In4C4PH12ClF12 (#216) | r2SCAN, harmonic | r2SCAN-calculated lowest optical vibrational frequency at Γ (minus sign for imaginary modes) 50 cm^-1 | frequency of the top phonon branch at Γ at the r2SCAN level, ignoring LO-TO splitting 3214 cm^-1 | lowest cell-doubling phonon frequency (r2SCAN, negative if imaginary) 30 cm^-1 | r2SCAN imaginary soft-mode frequency (most negative value, 0 if none) 0 cm^-1 | highest lattice vibrational frequency from the r2SCAN meta-GGA 3215 cm^-1 | mode-averaged phonon frequency ω_avg from the r2SCAN meta-GGA 792 cm^-1